According to DFT (r2SCAN), Ta at the coincidence interface of Rh(111) with Ta-terminated WC-type TaN(0001) (one solute atom per 1.00 nm², matched at 16:13 surface cells, rotated by 13.9°, TaN strained by 1.5% and 1.5%) (remark: this method missed its lab check; an idealized interface, with no sites tried inside the TaN; the host has moments that may be an artifact; the conductor would break within itself first) has a Rice-Wang strengthening energy per solute atom (positive = strengthening, negative = embrittling), solute remaining on the Rh surface of -0.50 eV and a Δ(2γ_int), solute on the Rh fracture surface of -0.08 J/m².
According to DFT (PBEsol), Rh at the Σ3 (110) twist grain boundary in bcc Mo (one solute atom per 0.84 nm²) (remark: only its sign in r2SCAN was checked against measurements) has a Δ(2γ_int) per solute atom in the Rice-Wang model, solute at its most stable site on either fracture surface (negative = embrittling) of -0.40 eV.